- bare anatase TiO2(101), top Ti atom (originally bonded to 5 O) carrying 2 hfac (the surface has 2 H on its O atoms), 1.55 nm² surface cell: r2SCAN+rVV10 (remark: a state may be metastable; crowded by its periodic images) q_Bader(Ti) 2.35 e, Σq_Bader over the ligands -1.44 e, displacement of the Ti atom away from the surface 0.19 Å, shortest Ti–surface bond length 1.85 Å, number of unbroken bonds between the Ti atom and the surface 4